Computed values

Calculations on H(i)–Zn(Ga) in monoclinic InGaZnO4 (indium gallium zinc oxide) in P2/m (Ga and Zn ordered in rows, charge +1, spin 1/2, about C1 symmetry, nucleus: Zn with 4 O at 1.93 to 1.99 Å, 2.48 Å from the atom with the most spin) with r2SCAN on HSE06 geometries (remark: the isotropic part lacks core polarization) yield an isotropic ⁶⁷Zn hyperfine coupling a of -21.5 MHz and an axial ⁶⁷Zn hyperfine coupling b (A∥ = a + 2b) of 4.41 MHz.
Calculations on v(Zn)–Mg(Zn) in ZnO (zinc monoxide) (charge -1, spin 1/2, about Cs symmetry, nucleus: Zn with 4 O at 1.92 to 2.01 Å, 2.01 Å from the atom with the most spin) with r2SCAN on HSE06 geometries (remark: the isotropic part lacks core polarization) yield an isotropic ⁶⁷Zn hyperfine coupling a of -17.4 MHz and an axial ⁶⁷Zn hyperfine coupling b (A∥ = a + 2b) of 2.71 MHz.